r²SCAN+rVV10//rev-vdW-DF2 gives the reaction Ti(CH3)2Cp2* → Ti(CH3)2(Cp)* + (Cp)* on Si/Ti-terminated Ti5Si3(0001) (remark: the same calculation in rev-vdW-DF2 missed its lab check; run without spin, with rev-vdW-DF2's change with spin added; the program warned about an electronic state; the path may rise further; only an estimate, as no saddle converged) an E_a from the adsorbed reactant of 0.42 eV and an apparent activation barrier, referenced to the gas-phase reactant of -1.50 eV.
r²SCAN with half a core hole predicts that the O atom (of those within 4 Å) whose 1s level changes most at an O vacancy (charge +2) in amorphous In-Zn oxide (In:Zn = 5:1) (remark: such values missed their lab check; a learned potential made the glass; some sites aren't minima in HSE06; some sites include a lasting rearrangement of the glass) has a shift of the intensity-weighted mean energy of the oxygen K-edge absorption from the same atom's defect-free value, averaged across 34 sites of -0.13 eV, a ΔE_centroid (O K-edge XAS, same atom with defect minus without, min over 34 sites) of -0.86 eV, a shift of the intensity-weighted mean energy of the oxygen K-edge absorption from the same atom's defect-free value, maximum over 34 sites of 0.82 eV, a 1σ spread in the O K-edge centroid shift across 34 sites of 0.37 eV, a change in centroid energy of an atom's O K-edge absorption on introducing the defect, averaged over the 4 sites with a first coordination shell of 2 In and 1 Zn of -0.12 eV and a mean O K-edge center-of-mass shift with respect to the defect-free structure at the same site, 7 sites bonded to 3 In of -0.02 eV.
DFT (r2SCAN) gives the complex formed by the oxygen vacancy and a niobium substitutional on hafnium (V_O–Nb_Hf) in monoclinic hafnium oxide (space group P2₁/c) (net charge +1, at the O lattice position having 4 Hf atoms 2.14 to 2.25 Å away) (remark: the vacancy's electrons may be shared out unevenly) a Bader partial charge q on one hafnium atom lying 3.7 Å from the defect center of 2.65 e, a Bader partial charge q on one hafnium atom lying 3.8 Å from the defect center of 2.66 e and a Bader partial charge q on one oxygen atom lying 3.8 Å from the defect center of -1.30 e.
r²SCAN ΔSCF gives the complex formed by a tellurium substitutional on arsenic and a copper substitutional on gallium (Te_As–Cu_Ga) in ZB gallium arsenide (charge -1, atom: Cu with 3 As at 2.34 Å and 1 Te at 2.56 Å, part of the defect) (remark: such values missed their lab check, which had only other elements; one k-point can split like atoms by about 0.3 eV) a Cu 2p binding energy minus that of copper substituting for gallium in charge state -2 of 0.39 eV, a Cu 2p BE shift due to initial-state effects, relative to the Cu-on-Ga defect at q = -2 of 0.30 eV and a final-state contribution to the Cu 2p core-level shift relative to Cu on the Ga site in charge state -2 of 0.09 eV.
DFT (r2SCAN) gives an O atom (bonded to 2 In, 1 Ga and 1 Zn; 2.97 Å from the defect) at an O vacancy with one H 3.4 Å away (charge -1; as H on metal; the missing O was bonded to 3 In and 1 Zn; the metals nearest to the vacant site are Ga at 1.6 Å, In at 1.7 Å, In at 2.4 Å, Zn at 3.0 Å and In at 3.6 Å) in amorphous In-Ga-Zn-O (In:Ga:Zn = 2:1:1) (remark: such values missed their lab check; a learned potential made the glass; metals trap two of the electrons, and in HSE06 such forms are almost never as stable as charge +1; the sign means little, as η is near 1) a ¹⁷O NMR quadrupolar coupling parameter C_Q of 1.70 MHz and a quadrupole asymmetry parameter η of 0.98.
RPBE on r²SCAN geometries gives Na migration by the vacancy mechanism in NiSi2 (space group Fm-3m) (on Si's site, paired with a vacancy of Si) (remark: not checked against measurements) an E_b(solute–vacancy), with E_b > 0 for attraction of 0.19 eV.
hybrid DFT (HSE06) gives oxygen vacancy in amorphous tin–zinc oxide (Sn:Zn atomic ratio 1:2) (6 sites averaged, 2 Sn and 1 Zn around the O site) (remark: a learned potential made the glass; not checked against measurements; the RPA puts such levels lower in energy; some of its traps are shallow in r2SCAN, and may ionise in a larger cell) a +2/0 transition level below the conduction band, with both charges kept at one site of 0.35 eV.
HSE06 at r²SCAN's lattice gives the complex formed by a niobium substitutional on tin and a nitrogen substitutional on oxygen (Nb_Sn–N_O) in rutile tin dioxide (space group P4₂/mnm) (charge state 0, Cs symmetry) a N-Nb bond distance at the defect site of 1.851 angstrom.